DFT results

subsurface interstitial F under the Al-terminated RuAl(100) surface (the most weakly bound atom of an adsorbed layer of 9.8 F atoms/nm² (7 per cell), with the others left on the surface, most stable site up to 2.15 Å deep) was studied in BEEF-vdW on rescaled rev-vdW-DF2 geometries (remark: the same calculation in rev-vdW-DF2 missed its lab check on pure metals), where its energy referenced to fluorine adsorbed on the surface equals 2.46 eV.

an interstitial fluorine impurity just beneath the (111) face of molybdenum (weakest-bound of 5 F_ads per cell (9.7 nm⁻²) taken to its lowest-energy site with depth between 2.15 and 4.3 Å, the rest remaining F_ads) was studied in RPBE on rescaled rev-vdW-DF2 geometries (remark: the same calculation in rev-vdW-DF2 missed its lab check on pure metals; metastable, as a structure with another adatom moved lies lower), where its energy referenced to fluorine adsorbed on the surface equals 5.03 eV.

subsurface interstitial F under the Sc-terminated ScSi(010) surface (axes c < a < b, the most weakly bound atom of an adsorbed layer of 10.3 F atoms/nm² (6 per cell), with the others left on the surface, most stable site 2.15 to 4.3 Å deep) was studied in rev-vdW-DF2 (remark: this method missed its lab check on pure metals), where its energy referenced to fluorine adsorbed on the surface equals 1.13 eV.

Within RPBE on rescaled rev-vdW-DF2 geometries, an interstitial fluorine impurity just beneath the (110) face of tungsten (least strongly bound atom of the F adlayer (10.5 nm⁻², 6 per cell), lowest-energy site at a depth of up to 2.15 Å, other adatoms remaining on the surface) (remark: the same calculation in rev-vdW-DF2 missed its lab check on pure metals) is found to have an energy referenced to fluorine adsorbed on the surface of 5.20 eV.

Within RPBE on rescaled rev-vdW-DF2 geometries, interstitial F in the subsurface of Al/Co-terminated CoAl(110) (weakest-bound of 7 F_ads per cell (10.3 nm⁻²) taken to its lowest-energy site with depth between 2.15 and 4.3 Å, the rest remaining F_ads) (remark: the same calculation in rev-vdW-DF2 missed its lab check on pure metals; reference state: magnetic, but relaxed without spin; reference state: metastable, as a structure with another adatom moved lies lower) is found to have an energy referenced to fluorine adsorbed on the surface of 3.98 eV.